Q: What does Boltzmann equation in r2SCAN give for P4SiSnZn2 (I-4, #82)?
A: The share of the lattice thermal conductivity that is tunnelling between modes at 300 K by the Boltzmann equation in r2SCAN is 0.28 %, the ratio of the best direction's lattice thermal conductivity to the worst's at 300 K by the Boltzmann equation in r2SCAN is 1.12, the lattice thermal conductivity in its worst direction at 300 K by the Boltzmann equation in r2SCAN is 25.67 W/(m K), the mean width of the phonons, as a share of their frequency, at 300 K by the Boltzmann equation in r2SCAN is 0.83 % and the mean lattice thermal conductivity in r2SCAN at 300 K is 27.8 W/(m K).

Q: What does Boltzmann equation in r2SCAN+rVV10 give for Bi3InTe6 (R3m)?
A: The share of the lattice thermal conductivity that is tunnelling between modes at 300 K by the Boltzmann equation in r2SCAN is 17.83 %, the mean width of the phonons, as a share of their frequency, at 300 K by the Boltzmann equation in r2SCAN is 4.66 % and the mean lattice thermal conductivity at 300 K by the Boltzmann equation in r2SCAN is 0.74 W/(m K).